## type-I clathrate Si (space group Pm-3n)
DFT-r2SCAN results
remark: without LO-TO splitting
highest Γ-point phonon frequency: 484 cm-1
measured: Si (Fd-3m): highest zone-centre phonon 523 cm⁻¹ (298 K, Raman scattering)

## CrCaLiF₆ (space group P3̄1c, trigonal)
r2SCAN+U results
remark: without LO-TO splitting
highest Γ-point phonon frequency: 638 cm-1

## calcium tetrafluoroborate (space group C2/c, monoclinic)
DFT-r2SCAN results
remark: without LO-TO splitting
highest Γ-point phonon frequency: 1155 cm-1

## K3Tl5Br8 (space group R-3m)
r2SCAN+rVV10 results
remark: without LO-TO splitting
highest Γ-point phonon frequency: 136 cm-1

## SnGaF₅ (space group C2/c, monoclinic)
DFT-r2SCAN results
remark: has imaginary modes; without LO-TO splitting
highest Γ-point phonon frequency: 582 cm-1

## La₂CaO₄ (space group Pnma, orthorhombic)
DFT-r2SCAN results
remark: has imaginary modes; without LO-TO splitting
highest Γ-point phonon frequency: 565 cm-1

## olivine lithium cobalt arsenate
r2SCAN+U results
remark: without LO-TO splitting
highest Γ-point phonon frequency: 883 cm-1

## CoTiTeO6 (space group P-31c)
r2SCAN+U results
remark: without LO-TO splitting
highest Γ-point phonon frequency: 718 cm-1

## CuMn(PO4)2 (space group P21/m)
r2SCAN+U results
remark: without LO-TO splitting
highest Γ-point phonon frequency: 1092 cm-1

## Al₁₀Ba₃GeO₂₀ (space group C2/m, monoclinic)
DFT-r2SCAN results
remark: without LO-TO splitting
highest Γ-point phonon frequency: 945 cm-1

## KGaCr2O8 (space group C2/m)
DFT-r2SCAN results
remark: without LO-TO splitting
highest Γ-point phonon frequency: 1041 cm-1

## Mn₄Sr₃BaO₁₂ (space group P6̄m2, hexagonal)
r2SCAN+U results
remark: without LO-TO splitting
highest Γ-point phonon frequency: 796 cm-1